| crystal | space group | system | method | remark | result |
|---|---|---|---|---|---|
| Cd<sub>4</sub>SSe<sub>3</sub> | Pmmm, No. 47 | - | DFT (r2SCAN) | - | density 6.689 g/cm³; mean distance to the nearest neighbour 2.788 Å; lattice constant a 3.978 Å; lattice constant b 5.632 Å; lattice constant c 7.964 Å; mean distance from the Cd site to its 6 nearest neighbours 2.815 Å |
| SnSeTe | - | sheet | DFT (PBE) | - | work function 5.22 eV |
| BeTeO4 | I-4 | - | DFT (PBEsol) | - | shear modulus (Hill average) 17.15 GPa; Young's modulus (Hill average) 40.72 GPa; elastic constant C11 54.11 GPa; elastic constant C12 -9.46 GPa; elastic constant C13 17.02 GPa |
| SnSb<sub>2</sub>Te<sub>4</sub> | - | 2D form | DFT (LDA) | without LO-TO splitting | highest zone-center phonon 174 cm-1 |